DFT results

When Pt$_5$Rh [Cmmm] (+3% biaxial strain in the (010) plane, other dimensions held) is calculated with DFT (PBEsol), the min. optical phonon freq. at Γ (imag. as negative) is 95.45 cm^-1.
When C54-Si$_2$Ti (+0.8% biaxial strain in the (100) plane) is calculated with mBEEF, the N(E) within ~0.2 eV of E$_F$ is 0.355 states/eV per atom.
We ran MACE-MPA-0+D3(BJ) (machine-learned potential) on orthorhombic Sb$_2$Se$_3$ [Pnma] (+2% uniaxial strain along [001]) and found that its min. optical phonon freq. at Γ (imag. as negative) is 19.04 cm^-1.
We ran GFN1-xTB (tight binding) on As$_2$B$_3$P$_2$Sb [P3m1] (on the lattice of AlB3P2As2) (remark: without LO-TO splitting) and found that its highest-frequency Γ mode without LO–TO splitting is 825 cm^-1.
When BrIK$_4$O [I4mm] is calculated with DD-RSH-CAM, the theoretical lowest direct bandgap is 4.447 eV.
When As$_6$GaIn$_3$Sb$_2$ [P3m1] is calculated with DFT (PBEsol), the theoretical VBM–CBM gap is 0.00 eV.
When AlO$_4$ScZn [R3m] (-1.2% uniaxial strain along [0001]) is calculated with DFT (PBEsol), the min. optical phonon freq. at Γ (imag. as negative) is 109.1 cm^-1, the orientation-averaged phonon thermal conductivity at room temperature is 16.40 W/m-K, the phonon thermal conductivity κ$_{ph}$ in the plane normal to c at room temperature is 19.29 W/m-K, the c-axis κ$_{lat}$ at room temperature is 10.62 W/m-K and the Tr(κ$_L$)/3 at room temperature with zero isotopic mass variance is 16.69 W/m-K.
We ran DFT (PBEsol) on Pb$_2$SrTe$_3$ [P-3m1] and found that its directional harmonic mean hole mass ⟨1/m$_h$*⟩⁻¹ is 0.231 m0, its arithmetic mean of the Voigt and Reuss shear moduli is 23.49 GPa, its Hill-averaged Young's modulus is 59.27 GPa, its C11 is 70.83 GPa and its C12 is 19.61 GPa.